transition-state theory on r²SCAN+rVV10 predicts that the reaction Ru(tmm)(CO)3 → Ru(tmm)(CO)2* + CO* (Ru(tmm)(CO)3 = tricarbonyl(trimethylenemethane)ruthenium) at a full inhibitor layer of ethanol (bound by EtOH → C2H5O* + ½ H2; 4.7 per nm²), less one molecule per cell, on Cu(111) (clean surface) (1.48 nm² supercell, gas pressure 10 Pa) (remark: not checked against measurements; from a constrained structure, not a true saddle; the inhibitors move aside, over an unknown barrier; the top is only an upper limit; the top may be a constrained point on the way into the layer; with estimated vibrations) has a log10(A / s⁻¹) for the reaction from the adsorbed state at 250 °C of 12.6.
transition-state theory on r²SCAN+rVV10 predicts that the reaction Hf(NMe2)4 → C8H23HfN4* + H* (by C-H scission; Hf(NMe2)4 = tetrakis(dimethylamido)hafnium) at a full inhibitor layer of aniline (bound by aniline → C6H6N* + ½ H2; 2.7 per nm²) on bare W(110) (1.48 nm² cell, gas at 10 Pa) (remark: not checked against measurements; an unconfirmed saddle; the inhibitors move aside, over an unknown barrier; with estimated vibrations) has a log10(A / s⁻¹) for the reaction from the adsorbed state at 250 °C of 8.5 and a decadic logarithm of the rate coefficient in s⁻¹ for reaction out of the adsorbed state at 250 °C of 0.8.
transition-state theory on r²SCAN+rVV10 gives the reaction [C9H15N2]* + HfCl4 → Cl* + [C9H15N2]HfCl3* at a full inhibitor layer of 1,3-diisopropylimidazol-2-ylidene (bound by IiPr → C9H15N2* + ½ H2; 1.9 per nm²) on Ru(0001) (clean surface) (1.57 nm² supercell, gas pressure 10 Pa) (remark: not checked against measurements; with estimated vibrations) a log10(A / s⁻¹) for the reaction from the adsorbed state at 250 °C of 12.0 and a decadic logarithm of the rate coefficient in s⁻¹ for reaction out of the adsorbed state at 250 °C of -5.8.
transition-state theory on r²SCAN+rVV10 predicts that the reaction O-H* + Hf(MeCp)2Me(OMe) → O-Hf(MeCp)2(OMe)* + CH4 (Hf(MeCp)2Me(OMe) = methoxo(methyl)bis(methylcyclopentadienyl)hafnium) on α-cristobalite SiO2(101) with 4.9 single silanols per nm² (1.63 nm² cell, gas at 10 Pa) (remark: this method missed its lab check on sticking probabilities; an upper limit; with estimated vibrations) has a log10(A / s⁻¹) for the reaction from the adsorbed state at 250 °C of 10.8 and a decadic logarithm of the rate coefficient in s⁻¹ for reaction out of the adsorbed state at 250 °C of 3.2.
transition-state theory on r²SCAN+rVV10 gives the reaction N-H* + Hf(NMe2)4 → N-Hf(NMe2)3* + HNMe2 (Hf(NMe2)4 = tetrakis(dimethylamido)hafnium) on aminated monoclinic HfO2(001), with 3.8 bridging NH2 and 3.8 bridging OH per nm² (1.06 nm² cell, gas at 10 Pa) (remark: this method missed its lab check on sticking probabilities; crowded by its periodic images; the slab has a lower form; with estimated vibrations) a log10(A / s⁻¹) for the reaction from the adsorbed state at 250 °C of 14.0 and a decadic logarithm of the rate coefficient in s⁻¹ for reaction out of the adsorbed state at 250 °C of 8.9.
transition-state theory on r²SCAN+rVV10 gives the reaction Ru(tmm)(CO)3 → Ru(tmm)(CO)2* + CO (Ru(tmm)(CO)3 = tricarbonyl(trimethylenemethane)ruthenium) at a full inhibitor layer of pyridine (bound by pyridine → C5H4N* + H*; 2.0 per nm²), less one molecule per cell, on amorphous MoO3 with 4.1 OH per nm² (a model of molybdenum's native oxide) (1.46 nm² cell, gas at 10 Pa) (remark: not checked against measurements; from a constrained structure, not a true saddle; one patch of a glass that a learned potential made; with estimated vibrations) a log10(A / s⁻¹) for the reaction from the adsorbed state at 250 °C of 14.0 and a decadic logarithm of the rate coefficient in s⁻¹ for reaction out of the adsorbed state at 250 °C of -3.6.
transition-state theory on r²SCAN+rVV10 gives the reaction MoCl5 → MoCl4* + Cl* at a full inhibitor layer of phenylphosphonic acid (bound by PhPO3H2 + OH* → PC6H6O3* + H2O; 3.6 per nm²), less one molecule per cell, on amorphous Al2O3 surface bearing 7.2 OH groups per nm² (1.11 nm² supercell, gas pressure 10 Pa) (remark: not checked against measurements; an unconfirmed saddle; one patch of a glass that a learned potential made; the reference layer relaxed to a lower form; the slab has a lower form; with estimated vibrations) a log10(A / s⁻¹) for the reaction from the adsorbed state at 400 °C of 13.0 and a decadic logarithm of the rate coefficient in s⁻¹ for reaction out of the adsorbed state at 400 °C of -2.3.
transition-state theory on r²SCAN+rVV10 gives the reaction O-[C3H9Si]* + Ru(EtCp)2 → O-Ru(EtCp)* + [C3H9Si]EtCp (Ru(EtCp)2 = bis(ethylcyclopentadienyl)ruthenium) at a full inhibitor layer of (dimethylamino)trimethylsilane (bound by SiMe3(NMe2) + H* → SiC3H9* + C2H7N; 2.5 per nm²), less one molecule per cell, on disordered RuO2 layer on Ru(0001), with 3.8 OH per nm² (a model of ruthenium's native oxide) (1.57 nm² cell, gas at 10 Pa) (remark: not checked against measurements; a structure isn't fully relaxed; from a constrained structure, not a true saddle; one patch of a glass that a learned potential made; other bonds change too; with estimated vibrations) a log10(A / s⁻¹) for the reaction from the adsorbed state at 250 °C of 13.5 and a decadic logarithm of the rate coefficient in s⁻¹ for reaction out of the adsorbed state at 250 °C of -21.9.
transition-state theory on r²SCAN+rVV10 gives the reaction [CH3S]* + MoCl5 → Cl* + [CH3S]MoCl4 at a full inhibitor layer of methanethiol (bound by MeSH → CH3S* + ½ H2; 6.2 per nm²) on clean TiN(100) (1.78 nm² supercell, gas pressure 10 Pa) (remark: not checked against measurements; from a constrained structure, not a true saddle; its electronic state is in doubt; the adsorbed precursor is ionized, so this holds only at about one per cell; with estimated vibrations) a log10(A / s⁻¹) for the reaction from the adsorbed state at 400 °C of 10.8.
transition-state theory on r²SCAN+rVV10 gives the reaction Hf(NEtMe)4 → Hf(NEtMe)3* + NEtMe* (Hf(NEtMe)4 = tetrakis(ethylmethylamido)hafnium) on Mo(110), with half a layer of O in threefold hollows (2×1) (1.12 nm² cell, gas at 10 Pa) (remark: this method missed its lab check on sticking probabilities; a lower path may exist; crowded by its periodic images) a log10(A / s⁻¹) for the reaction from the adsorbed state at 250 °C of 12.0 and a decadic logarithm of the rate coefficient in s⁻¹ for reaction out of the adsorbed state at 250 °C of 10.2.
transition-state theory on r²SCAN+rVV10 gives the reaction Ru(chd)(CO)3 → Ru(chd)(CO)2* + CO* (Ru(chd)(CO)3 = tricarbonyl(1,3-cyclohexadiene)ruthenium) on bare Co(0001) (0.84 nm² cell, gas at 10 Pa) (remark: this method missed its lab check on sticking probabilities; a lower path may exist; a structure isn't fully relaxed) a log10(A / s⁻¹) for the reaction from the adsorbed state at 250 °C of 13.2 and a decadic logarithm of the rate coefficient in s⁻¹ for reaction out of the adsorbed state at 250 °C of 10.2.